ScSbS₃ (#161) / DFT-r2SCAN / formation energy -1.2 eV/atom
TaZr₂TiN₄ (#25) / r2SCAN+SOC (remark: doubtful: it includes the strain energy of another functional's geometry) / formation energy -1.7 eV/atom
ScRhSi (P-62m) / SCAN (remark: doubtful: it includes the strain energy of another functional's geometry) / formation energy -1.2 eV/atom
SbSO₃F (#11) / DFT-r2SCAN / formation energy -1.5 eV/atom